Crystal, System, Theory, Si-Cl distance at the transition state (a bond that the reaction forms) [Å], O-H distance at the TS (shorter of the two bonds formed) [angstrom], "O···H distance in the TS, longer of the two bonds that form [angstrom]", Scissile Cl–H bond length in the transition structure [angstrom], Scissile O–H bond length in the transition structure [angstrom], Scissile Si–O bond length in the transition structure [angstrom]
"hydroxylated α-cristobalite SiO2(101) (4.9 OH/nm², single silanols)", "etch step (*O)3SiCl + HCl(g) + H2O(g) → (*O)2SiCl2 + *OH + H2O(g) (HCl breaking the Si-O back bond, with H2O as the proton's relay), 1.63 nm² cell", r²SCAN+rVV10, 2.16, 0.97, 1.18, 2.62, 1.25, 1.78